First-principles data

Na3Ag3CoO4 (P63mc) by PBE+U → highest spin moment of any atom 2.590 μ_B
TiYSc2O6 (P4/mmm) by MACE-MPA-0 (machine-learned potential) → enthalpy of formation -2.69 eV per atom
normal spinel MnGa2O4 by PBEsol (remark: doubtful) → hole effective mass (harmonic mean over directions) 3.886 m_e
orthorhombic FeGe2 (#69), under biaxial strain of +2% in the (110) plane, other dimensions fixed by PBEsol → magnetic moment per atom 0.00 μ_B/atom